DFT results

At the r2SCAN+rVV10 level, a (101̄1)-oriented Bi₈Te₃ surface [R3̄m] (Te-terminated, with Bi, Bi and Bi beneath) shows an electron work function of 4.34 eV. According to r²SCAN, a (101̄1)-oriented YScMg₂Ag₄ surface [R3̄m] (Y-terminated, with Ag beneath) has an electron work function of 3.02 eV. According to r²SCAN, the (0001) surface of Fe7Al2 [P-3m1] (ending in half a plane of Fe over Fe and Fe) has an electron work function of 3.99 eV. According to r²SCAN, the (100) surface of HfMoSi [Pnma] (ending in Si over Mo) has an electron work function of 4.69 eV. According to r²SCAN, the (10-10) surface of Zr5Sn3 [P63/mcm] (ending in Sn over Zr) has an electron work function of 4.31 eV. According to r²SCAN, the (103) surface of CeCo2Ge2 [I4/mmm] (ending in Co over Ge) has an electron work function of 4.11 eV. At the r²SCAN level, the (101̄0) surface of Ca₅V₃O₁₂(O₂) [P6₃/m] (CaO₂-terminated, with Ca₂O₃ beneath) shows an electron work function of 4.80 eV. At the r²SCAN level, a (101)-oriented Ti₅Mn₃ surface [P4/mmm] (Mn-terminated, with Ti beneath) shows an electron work function of 3.65 eV. According to r2SCAN+rVV10, a (100)-oriented BaSb₂ surface [P2₁/m] (Ba-terminated, with Sb beneath) has an electron work function of 2.05 eV. According to r²SCAN, the (001) surface of Sr2MgPt4Sn3 [P-4m2] (ending in Sr over Pt) has an electron work function of 2.05 eV. According to r²SCAN, a (001)-oriented Sc₅ZrZn₄ surface [P4/mmm] (Sc-terminated, with Zn, Sc and Zn beneath) has an electron work function of 3.33 eV. At the r²SCAN level, a (101)-oriented BaGa₄ surface [I4/mmm] (Ga-terminated, with Ga and Ga beneath) shows an electron work function of 4.42 eV. According to r²SCAN, a (100)-oriented DyPd₂Sn surface [Fm3̄m] (terminated by half a plane of Pd, with DySn beneath) has an electron work function of 4.05 eV. At the r²SCAN level, a (101)-oriented orthorhombic Co₂P surface (CoP-terminated, with Co beneath) shows an electron work function of 4.70 eV. At the r²SCAN level, a (110)-oriented Cu₂GeSe₃ surface [Cc] (Se-terminated, with Cu and Se beneath) shows an electron work function of 5.46 eV. According to r²SCAN, a (101)-oriented Pr₂Ni₂Sn surface [Immm] (terminated by half a plane of Ni, with Pr beneath) has an electron work function of 3.45 eV. At the r²SCAN level, a (101̄1)-oriented CaAg₄Sb₂ surface [R3̄m] (Sb-terminated, with Ag beneath) shows an electron work function of 4.67 eV. At the r²SCAN level, a (100)-oriented HfCoSi surface [Pnma] (Co-terminated, with Si beneath) shows an electron work function of 4.90 eV. At the r²SCAN level, the (100) surface of Mn2CoAl3 [P4/mmm] (ending in Mn2Co over 3 Al) shows an electron work function of 3.96 eV. According to r²SCAN, the (111) surface of CaPd4Ag [F-43m] (ending in half a plane of Ag over Pd) has an electron work function of 3.87 eV. At the r²SCAN level, a (011̄2)-oriented Ti₃Ni₄Zn surface [R3̄m] (terminated by half a plane of Ni, with TiZn beneath) shows an electron work function of 3.56 eV. According to r²SCAN, the (10-11) surface of SrGa3(BO3)4 [R32] (ending in O over O and Ga) has an electron work function of 7.03 eV. According to r²SCAN, a (001)-oriented Sc₅Se₇ surface [C2/m] (Sc-terminated, with Se beneath) has an electron work function of 4.09 eV. According to r²SCAN, the (0001) surface of MgIr3Si7 [R-3c] (ending in half a plane of Mg over 3 Si) has an electron work function of 4.42 eV.